First-principles data

When Nb3CuRh2 [C2/m] is calculated with r2SCAN, the ρ is 9.864 g cm⁻³, the ⟨dNN⟩ is 2.737 Å, the lattice constant a is 9.676 Å, the b-axis lattice constant is 5.598 Å, the unit-cell parameter c is 7.564 Å and the β (conventional cell) is 115.7 degrees.